Computed values

r2SCAN run on ScHo₆Se₈ [Fm3̄m, cubic] finished: shear modulus G = 46 GPa, tensile modulus = 115 GPa
r2SCAN+rVV10 run on α-Bi₄P₆Se₁₈ finished: shear modulus G = 14 GPa, tensile modulus = 35 GPa
r2SCAN run on Ti₄ScN₆ [C2/m, monoclinic] finished: calculated VBM–CBM gap = 0.00 eV
r2SCAN+rVV10 run on InNi₄Sb [P6̄m2, hexagonal] finished: energy width of the hyperbolic regime = 0.00 eV, CIE 1976 a,b chroma = 5, color coordinate L* = 73.4, red–green coordinate a* = -1, yellowness (b*) = 5, minimum plasma frequency over polarization directions = 3.47 eV
the bands' velocities (r2SCAN, with PBEsol's spin-orbit correction) run on TlTh₂ [I4/mcm, tetragonal] finished: ωp (r2SCAN + SOC correction, if any) = 2.76 eV
r2SCAN run on CaSr₂SbO₆ [P2₁/c, monoclinic] finished: current spin polarization P (majority minus minority) = -100 %, lowest plasma frequency ωp along any direction = 0.48 eV, maximum directional plasma frequency ωp,max = 0.73 eV, electron mean free path–resistivity product λρ_0 = 104.8 10⁻¹⁶ Ω m², product of bulk resistivity and mean free path along the most favourable axis = 79.7 10⁻¹⁶ Ω m², ρ × λ (worst-case axis) = 156.8 10⁻¹⁶ Ω m²
r2SCAN run on BeEr₆S₅ [C2/m, monoclinic] (remark: 4f moments left out) finished: net spin moment = 0.00 Bohr magnetons per atom
r2SCAN run on ThSc2Co9 [R-3m], (10-14) surface finished: vacuum work function = 3.50 eV